Computed values

formula, symmetry, case, method, electron binding energy with the valence band edge Ev taken as zero [eV]
Bi2MgO6, P42/mnm, Mg 2p3/2 core level, HSE, 46.39